First-principles data

Compound	Space group	Case	Functional	Remark	Result
Sc3AsS2	P-3m1	Sb substituting for As, 1 in 4	PBEsol+SOC	-	density of states within about 0.4 eV of the Fermi level 0.428 states/eV per atom
Sc5Ti3N8	R-3m	neutral Ti-on-Sc antisite (site 3 of 3), 32-atom cell	BEEF-vdW	-	density of states within about 0.4 eV of the Fermi level 0.297 states/eV per atom
PdAl2	#62	Ag incorporated on the Pd sublattice, 1 in 8	LDA	-	density of states within about 0.4 eV of the Fermi level 0.251 states/eV per atom
Cu3BiS4	#31	-	BEEF-vdW	-	density of states within about 0.4 eV of the Fermi level 0.670 states/eV per atom
BaMnIrAs2	#119	-	PBEsol	not the ground state	density of states within about 0.4 eV of the Fermi level 0.680 states/eV per atom; spin polarisation near the Fermi level -17.92 %; largest spin moment on one atom 2.502 μB
Y2Pt4InGe3	#21	Sn incorporated on the Ge sublattice (8-fold site), 1 in 9	PBEsol	-	density of states within about 0.4 eV of the Fermi level 0.546 states/eV per atom
Ta3Mo	#225	neutral Ta vacancy (next to 8 Ta), 32-atom cell	r2SCAN	-	density of states within about 0.4 eV of the Fermi level 1.067 states/eV per atom
TaRh	#51	-	WC	-	density of states within about 0.4 eV of the Fermi level 0.832 states/eV per atom